{"compound": "Cs4CdNi3F12", "space_group": "R-3m", "method": "r²SCAN+U and HSE06", "static dielectric constant": 6.4}
{"compound": "ZnInMoO4", "space_group": "Imma", "method": "r²SCAN+U", "vibrational free energy (50 K) [meV/atom]": 62, "vibrational free energy (100 K) [meV/atom]": 61, "vibrational free energy (200 K) [meV/atom]": 52, "vibrational free energy (298 K) [meV/atom]": 35, "vibrational free energy (600 K) [meV/atom]": -53, "vibrational free energy (1000 K) [meV/atom]": -226}